According to r2SCAN, Fr2Na3Br5 (C2/m) has a formation energy from the elements of -1.93 eV atom⁻¹.
According to PET-OMat-S (machine-learned potential), tetragonal ScIrGa5 (P4/mmm, tetragonal) (remark: without LO-TO splitting) has a maximum zone-center phonon frequency (no LO-TO splitting) of 239 cm⁻¹.
At the LDA level, monoclinic Mg2Hg4TeSe5 (Cm, monoclinic) shows a calculated band gap Eg of 0.00 eV.
At the HSE06 level, orthorhombic HfTi5In2 (Cmmm, orthorhombic) shows an atomic volume of 18.7 A^3/atom.